Computed values

When Bi1 Cs4 In1 Te3 Zn1 [No. 28] is calculated with DFT-HSE06, the net magnetic moment μ is 0.00 μ_B/atom.
When RbPbF3 (rubidium lead fluoride) [No. 161] is calculated with DD-r2SCANH with spin-orbit coupling, the theoretical energy gap is 6.50 eV.
We ran r2SCAN+rVV10 on In2 Li1 N2 [No. 166] and found that its formation enthalpy is -0.04 eV atom⁻¹.
When CuAuSiTe3 [Cc] is calculated with DFT-r2SCAN, the net magnetic moment μ is 0.00 μ_B/atom.